Computed values

compound	space group	case	functional	remark	result
Pd8SnAs2	No. 2	(100) surface, 8.9 Å thick film	DFT-PBEsol	-	surface energy σ 1.31 J/m2
RhCo	No. 123	(101) surface, 10.5 Å thick film	DFT (LDA)	-	workfunction 5.36 eV
AlB2N3	No. 193	nanosheet, 3-layer slab	DFT-HSE06	-	electron affinity (EA) 1.48 eV
Nb2MoVS8	No. 187	P dopant on a S site (site 2 of 4), 1/24 substitution	r2SCAN+D3(BJ)	doubtful	net magnetic moment of the simulation cell (spin only) 8.172 Bohr magnetons
In4Bi3SbO8	No. 166	-	SevenNet-0 (machine-learned potential)	-	formation energy -1.20 eV per atom
AgCu4Al2	-	(100) film, about 8 Å thick (on the ordered crystal's own axes)	DFT-r2SCAN	-	workfunction 4.10 eV
inverse perovskite Ti3InN	-	Ge dopant on an In site, 25% Ge doping	DFT (LDA)	-	calculated highest occupied to lowest unoccupied eigenvalue gap 0.000 eV
CuNiIrS4	No. 74	Al dopant on an Ir site, 1/4 substitution	DFT-PBEsol	-	mean density of states in a window of roughly ±0.4 eV centred on EF 0.470 states/eV per atom
BaCaWO3F4	No. 9	-	PET-OMAD-S (machine-learned potential)	-	G_VRH 22.14 GPa; isotropic Young's modulus in the Voigt–Reuss–Hill (VRH) scheme 57.84 GPa; maximum phonon frequency at Γ (simulation cell) 931.0 1/cm; Poisson's ratio from the Hill-averaged bulk and shear moduli 0.306; vL (polycrystal) 3.792 km/s; aggregate shear-wave velocity VS 2.005 km/s
MgLaCu2Si2	No. 12	Au dopant on a Cu site, 1/8 substitution	DFT-PBEsol	-	mean density of states in a window of roughly ±0.4 eV centred on EF 0.355 states/eV per atom
BaWO4	No. 15	As dopant on a W site, 1/4 substitution	r2SCAN+rVV10	-	ΔE_sub 5.93 eV
LaNiBi	No. 216	-	rMS-RPBEl	-	calculated direct band gap 0.628 eV
Hf3Pd2NiGaAl2	-	(010)-oriented film, film thickness ca. 12 Å, Miller–Bravais indices {10-10} in the hexagonal parent, Au substitution at the outermost Pd positions	HSE12	-	calculated energy band gap 0.00 eV
LaIn2S4	Cmmm	-	DFT-PBEsol	-	mean density of states in a window of roughly ±0.4 eV centred on EF 0.156 states/eV per atom
Ti5Ni3	No. 123	(110) surface, 8.4 Å thick film	DFT-r2SCAN	-	mean density of states in a window of roughly ±0.2 eV centred on EF 1.003 states/eV per atom
Na3AuIn2	Fd-3m	neutral In interstitial, 24-atom cell, from the pure elements	DFT-PBEsol	-	E_form 0.67 eV